DFT results

We ran MACE-MPA-0 (machine-learned potential) on Cs3AuCl2 (space group I4/mmm) and found that its Hill-averaged shear modulus G_H is 4.65 GPa, its VRH-averaged elastic modulus E is 12.24 GPa, its c11 is 16.78 GPa, its c12 is 10.56 GPa, its c13 is 5.26 GPa and its c33 is 24.35 GPa.

When La3Tl3S3TeSe2 (space group Cm) is calculated with PET-OMat-S (machine-learned potential), the Hill-averaged shear modulus G_H is 16.52 GPa, the VRH-averaged elastic modulus E is 42.00 GPa, the highest zone-center phonon frequency of the computed cell is 216.2 cm-1, the mixing energy relative to LaTlSSe and LaTlSTe in the R3m structure is 2.085 meV/atom, the Hill-averaged Poisson ratio is 0.271 and the v_L (polycrystal) is 2.950 km s⁻¹.

We ran SevenNet-l3i5 (machine-learned potential) on MgAgF4 (space group P2_1/c) (remark: doubtful: the cell is unstable against strain in DFT) and found that its Hill-averaged shear modulus G_H is 19.48 GPa, its VRH-averaged elastic modulus E is 52.90 GPa, its Hill-averaged Poisson ratio is 0.357, its v_L (polycrystal) is 4.491 km s⁻¹, its aggregate shear-wave velocity V_S is 2.116 km s⁻¹ and its Debye characteristic temperature from elastic data is 299.7 K.

When YAg2Al3 (space group P6/mmm) is calculated with MACE-MPA-0 (machine-learned potential), the Hill-averaged shear modulus G_H is 52.09 GPa, the VRH-averaged elastic modulus E is 132.6 GPa, the c11 is 157.7 GPa, the c12 is 60.25 GPa, the c13 is 61.13 GPa and the c33 is 197.7 GPa.

When ZrNiCuAl (space group P6_3mc) is calculated with EAM (force field), the Hill-averaged shear modulus G_H is 24.79 GPa, the VRH-averaged elastic modulus E is 69.00 GPa, the c11 is 136.4 GPa, the c12 is 106.7 GPa, the c13 is 74.66 GPa and the c33 is 170.8 GPa.

When AgIn3P2Te2 (space group P-4m2) is calculated with LDA, the Hill-averaged shear modulus G_H is 21.15 GPa, the VRH-averaged elastic modulus E is 56.69 GPa, the c11 is 91.48 GPa, the c12 is 35.35 GPa, the c13 is 49.74 GPa and the c33 is 79.93 GPa.

When Al5P4Sb (space group I-4m2) is calculated with PET-OMAD-S (machine-learned potential), the Hill-averaged shear modulus G_H is 36.49 GPa, the VRH-averaged elastic modulus E is 94.22 GPa, the c11 is 123.2 GPa, the c12 is 42.06 GPa, the c13 is 58.38 GPa and the c33 is 112.1 GPa.

When LaPdSn (space group P-6m2) is calculated with MACE-MPA-0 (machine-learned potential), the Hill-averaged shear modulus G_H is 25.39 GPa, the VRH-averaged elastic modulus E is 67.57 GPa, the c11 is 124.8 GPa, the c12 is 84.18 GPa, the c13 is 44.78 GPa and the c33 is 64.16 GPa.

When Rb2ZnSe2 (space group Ibam) is calculated with GGA-PBEsol, the Hill-averaged shear modulus G_H is 9.77 GPa, the VRH-averaged elastic modulus E is 25.50 GPa, the highest zone-center phonon frequency of the computed cell is 219.2 cm-1, the Hill-averaged Poisson ratio is 0.305, the v_L (polycrystal) is 2.890 km s⁻¹ and the aggregate shear-wave velocity V_S is 1.530 km s⁻¹.

We ran GGA-PBEsol on Ba2AlTaO6 (space group P4/mmm) and found that its Hill-averaged shear modulus G_H is 114.3 GPa, its VRH-averaged elastic modulus E is 280.8 GPa, its Hill-averaged Poisson ratio is 0.228, its v_L (polycrystal) is 6.547 km s⁻¹ and its aggregate shear-wave velocity V_S is 3.887 km s⁻¹.

When SrMgTl2 (space group Fm-3m) is calculated with GGA-PBEsol, the Hill-averaged shear modulus G_H is 15.17 GPa, the VRH-averaged elastic modulus E is 39.99 GPa, the c11 is 62.94 GPa, the c12 is 23.43 GPa, the c44 is 12.70 GPa and the Hill-averaged Poisson ratio is 0.318.

When Cs2HfCl4Br2 (space group I4/mmm) is calculated with SevenNet-l3i5 (machine-learned potential), the Hill-averaged shear modulus G_H is 3.57 GPa, the VRH-averaged elastic modulus E is 9.43 GPa, the c11 is 13.80 GPa, the c12 is 5.83 GPa, the c13 is 6.83 GPa and the c33 is 11.75 GPa.

We ran LDA on CsLiZnSe2 (space group I-4m2) and found that its Hill-averaged shear modulus G_H is 23.39 GPa, its VRH-averaged elastic modulus E is 57.46 GPa, its c11 is 74.60 GPa, its c12 is 15.20 GPa and its c13 is 22.95 GPa.

When Ta3Mo5 (space group P-4m2) is calculated with EAM (force field), the Hill-averaged shear modulus G_H is 101.5 GPa, the VRH-averaged elastic modulus E is 267.5 GPa, the c11 is 381.4 GPa, the c12 is 171.2 GPa, the c13 is 179.2 GPa and the c33 is 370.3 GPa.

We ran PET-OMAD-S (machine-learned potential) on In6Se3S (space group Pm) and found that its Hill-averaged shear modulus G_H is 16.35 GPa, its VRH-averaged elastic modulus E is 43.31 GPa, its highest zone-center phonon frequency of the computed cell is 176.4 cm-1, its mixing energy relative to In3Se2 and In3S2 in the R-3m structure is 2.987 meV/atom, its Hill-averaged Poisson ratio is 0.325 and its v_L (polycrystal) is 3.158 km s⁻¹.

When BaSr2SnO (space group P4/mmm) is calculated with r²SCAN, the Hill-averaged shear modulus G_H is 34.09 GPa, the VRH-averaged elastic modulus E is 81.82 GPa, the highest zone-center phonon frequency of the computed cell is 252.5 cm-1, the mixing energy relative to Ba3SnO and Sr3SnO in the Pm-3m structure is 27.00 meV/atom, the Hill-averaged Poisson ratio is 0.200 and the v_L (polycrystal) is 4.230 km s⁻¹.